Hf<sub>2</sub>NiGe (space group P2<sub>1</sub>/m) by r2SCAN -> minimum nickel–germanium bond distance d<sub>min</sub> 2.43 angstrom, minimum hafnium–nickel bond distance d<sub>min</sub> 2.64 angstrom
Cr<sub>4</sub>P<sub>3</sub> (space group C2/m) by r2SCAN -> minimum chromium–phosphorus bond distance d<sub>min</sub> 2.30 angstrom
ScCo2Ga (space group P4/mmm) by r2SCAN -> minimum cobalt–gallium bond distance d<sub>min</sub> 2.60 angstrom, minimum scandium–cobalt bond distance d<sub>min</sub> 2.60 angstrom
Zr<sub>6</sub>Co<sub>5</sub>Ni (space group Immm) by r2SCAN -> minimum zirconium–cobalt bond distance d<sub>min</sub> 2.77 angstrom, minimum zirconium–nickel bond distance d<sub>min</sub> 2.77 angstrom
Sc<sub>2</sub>HfGa<sub>2</sub> (space group P4/mbm) by r2SCAN -> shortest Ga–Ga bond length 2.61 angstrom, minimum scandium–gallium bond distance d<sub>min</sub> 2.76 angstrom, minimum hafnium–gallium bond distance d<sub>min</sub> 2.96 angstrom
KNiGa2(PO4)3·2H2O (space group C2/c, No. 15) by r2SCAN+U -> minimum hydrogen–oxygen bond distance d<sub>min</sub> 0.98 angstrom, minimum phosphorus–oxygen bond distance d<sub>min</sub> 1.51 angstrom, minimum gallium–oxygen bond distance d<sub>min</sub> 1.84 angstrom, minimum nickel–oxygen bond distance d<sub>min</sub> 2.00 angstrom, minimum potassium–oxygen bond distance d<sub>min</sub> 2.85 angstrom
Pd8GaSe2 (space group P-1) by r2SCAN -> minimum palladium–selenium bond distance d<sub>min</sub> 2.45 angstrom, minimum palladium–gallium bond distance d<sub>min</sub> 2.53 angstrom
LaY<sub>2</sub>Rh<sub>3</sub> (space group P-3m1) by r2SCAN -> minimum yttrium–rhodium bond distance d<sub>min</sub> 2.92 angstrom, minimum lanthanum–rhodium bond distance d<sub>min</sub> 3.01 angstrom
Rb<sub>2</sub>MgAt<sub>4</sub> (space group I4/mmm) by r2SCAN+rVV10 -> minimum magnesium–astatine bond distance d<sub>min</sub> 2.96 angstrom, minimum rubidium–astatine bond distance d<sub>min</sub> 3.68 angstrom
Sc<sub>4</sub>SbPTe<sub>2</sub> (space group P2/m) by r2SCAN -> minimum scandium–phosphorus bond distance d<sub>min</sub> 2.65 angstrom, minimum scandium–antimony bond distance d<sub>min</sub> 2.84 angstrom, minimum scandium–tellurium bond distance d<sub>min</sub> 2.92 angstrom
Ga<sub>3</sub>Al<sub>2</sub> (space group P-1) by r2SCAN -> shortest Ga–Ga bond length 2.70 angstrom, minimum gallium–aluminum bond distance d<sub>min</sub> 2.77 angstrom
quadruple perovskite HoCu3Mn4O12 by r2SCAN+U -> minimum manganese–oxygen bond distance d<sub>min</sub> 1.92 angstrom, minimum copper–oxygen bond distance d<sub>min</sub> 1.95 angstrom, minimum holmium–oxygen bond distance d<sub>min</sub> 2.51 angstrom